Calculated properties

## Ba₂SrZn (P4/mmm, no. 123), neutral strontium antisite on the barium site (SrBa), 32-atom cell, from the pure elements
r²SCAN+SOC results
remark: doubtful: it includes the strain energy of another functional's geometry
formation energy: 0.05 eV

## YGe₂TaO₈ (I-4m2, no. 119), neutral missing oxygen atom (VO) (site 1 of 2), 36-atom cell, from the pure elements
DFT (r2SCAN) results
formation energy: 3.79 eV